{"formula": "IrSeSi", "sg": "P2_1/c", "xc": "r2SCAN meta-GGA", "formation energy with respect to competing phases [meV per atom]": -30}
{"formula": "Ge34Sb5", "sg": "P-1", "xc": "r2SCAN+rVV10", "formation energy with respect to competing phases [meV per atom]": 62, "total DOS at the Fermi energy [per eV per atom]": 0.11}
{"formula": "CsNbTe3", "sg": "C222_1", "xc": "r2SCAN+rVV10", "formation energy with respect to competing phases [meV per atom]": -4}
{"formula": "Pr2SeS2", "sg": "Pnma", "xc": "HSE06+D3", "formation energy with respect to competing phases [meV per atom]": -10}
{"formula": "Cs2Ba4CuZn4Ge4Si25", "sg": "I-4", "xc": "r2SCAN meta-GGA", "formation energy with respect to competing phases [meV per atom]": 25, "total DOS at the Fermi energy [per eV per atom]": 0.25}
{"formula": "ZrRuTe", "sg": "F-43m", "xc": "r2SCAN meta-GGA", "formation energy with respect to competing phases [meV per atom]": -53}
{"formula": "CeLa2O10Ti2Y", "sg": "Pm", "xc": "r2SCAN meta-GGA", "formation energy with respect to competing phases [meV per atom]": 25}
{"formula": "PtTaW6", "sg": "P4/nmm", "xc": "r2SCAN meta-GGA", "remark": "with spin-orbit coupling", "formation energy with respect to competing phases [meV per atom]": 31}
{"formula": "Ni3Rh", "sg": "Pm-3m", "xc": "r2SCAN meta-GGA", "formation energy with respect to competing phases [meV per atom]": 17, "total DOS at the Fermi energy [per eV per atom]": 1.12}
{"formula": "B5HfNbSnTi", "sg": "P-6m2", "xc": "r2SCAN meta-GGA", "formation energy with respect to competing phases [meV per atom]": 86, "cohesive energy [eV/atom]": 6.57, "total DOS at the Fermi energy [per eV per atom]": 0.25}
{"formula": "BiNbO4", "sg": "C2/c", "xc": "r2SCAN meta-GGA", "remark": "with spin-orbit coupling", "formation energy with respect to competing phases [meV per atom]": 32}
{"formula": "As9In5Pr12", "sg": "P31m", "xc": "r2SCAN+rVV10", "formation energy with respect to competing phases [meV per atom]": 28, "total DOS at the Fermi energy [per eV per atom]": 0.42}